First-principles data

| Formula | Symmetry | Theory | Result |
|---|---|---|---|
| BeCd<sub>2</sub>S<sub>3</sub> | P-3m1 | r2SCAN | cell volume per atom 17.6 Å^3/atom |
| In2Ga2AlAs5 | I-4m2 | SCAN+rVV10 | m<sub>e</sub>* 0.04 m₀ |
| MgCd<sub>3</sub>Te<sub>4</sub> | P-4m2 | PET-OMAD-S+D3(BJ) (machine-learned potential) | lowest optical phonon frequency at Γ (imaginary shown as negative) 27.82 1/cm |
| Nb2MoRu | P4/mmm | PET-OMAD-S (machine-learned potential) | compression modulus 222 GPa |